DFT results

When Pd2SiGe (P21) is calculated with GGA-PBE, the avg. distance from Si to its 13 NNs is 2.871 Å and the avg. distance from Ge to its 13 NNs is 2.946 Å.